First-principles data

Task: estimate the r2SCAN meta-GGA result for MgRh6Ge3P (space group #187).
Answer: optical absorption per unit volume of a small spherical particle in water between 400 and 700 nm 14 μm²/μm³ and optical absorption per unit volume of a small spherical particle in water between 700 and 1350 nm 5.1 μm²/μm³

Q: What does r2SCAN meta-GGA give for CaPtGe2Si (space group I4mm)?
A: The optical absorption per unit volume of a small spherical particle in water between 400 and 700 nm is 14 μm²/μm³ and the optical absorption per unit volume of a small spherical particle in water between 700 and 1350 nm is 5.3 μm²/μm³.